Computed values

one-shot HSE06 on r2SCAN+rVV10 orbitals and geometries predicts that a slab model of the orthorhombic Pca21 HfO2 (100) surface (free-standing, 6 cation layers) (polar axis c, 1×2 cell, bare, doped with 1 Y for Hf and 1 interstitial H per 51 Å² cell, dopants in the middle layers) (remark: not checked against measurements; the doped film is only metastable) has a ΔE_sol for host + bixbyite Y2O3 + H2O → doped host + monoclinic HfO2 of 0.345 eV per Y. r2SCAN on r2SCAN+rVV10 geometries predicts that an unsupported 6-cation-layer Hf0.5Zr0.5O2 (111) slab cleaved from the monoclinic P21/c phase (Hf and Zr in alternate planes, bare, doped with 2 Y for Hf and 1 O vacancy per 49 Å² cell, dopants in the outermost cation layer) (remark: not checked against measurements) has an energy of solution of cubic bixbyite Y2O3 with formation of monoclinic HfO2 of -0.296 eV per Y and a doping-induced shift of the dopant-side vacuum level relative to the far-side vacuum level of -0.33 eV.